Calculated properties

An O atom (of a hydroxyl; neighbours In at 2.19 Å (which has 5 O), In at 2.30 Å (6 O); H at 0.970 Å; 0.97 Å from the defect) at interstitial H (charge -1; as a hydroxyl; nearest metals In at 2.5 Å, In at 2.7 Å, Ga at 2.9 Å, In at 3.0 Å and Ga at 3.0 Å) in low-density a-InGaZnO4 (ρ = 5.53 g/cm³) was studied in r2SCAN ΔSCF (remark: a learned potential made the glass; it may ionize in a larger cell; metals trap two of the electrons, and in HSE06 such forms are almost never as stable as charge +1; without the cell's charged background, about 0.2 eV higher per unit of positive charge), where its O 1s XPS binding energy shift vs. the mean over O atoms in the defect-free film equals 0.54 eV.